Simulation summary

CdSnO2 in P4/nmm, #129 by PBE+D3(BJ) -> mass density 6.729 g/cm3, average distance from each atom to its closest neighbor 2.241 angstrom, lattice parameter a 4.053 angstrom, ⟨d_NN⟩ (Cd site, 4-fold coordination) 2.224 angstrom
WTe2, sheet, +2% uniaxial strain in its plane, at right angles to a shortest lattice vector by GGA-PBEsol -> DOS within ~0.2 eV of E_F 0.192 states/eV per atom
MoWC in P3m1, #156 by GGA-PBEsol -> ΔE_f -0.09 eV per atom
defect chalcopyrite Al2HgSe4, +3% equibiaxial strain in (110) by GGA-PBEsol -> strain energy per atom 10.21 meV atom⁻¹, average in-plane stress (σ_xx + σ_yy)/2 (tensile > 0) 2.116 GPa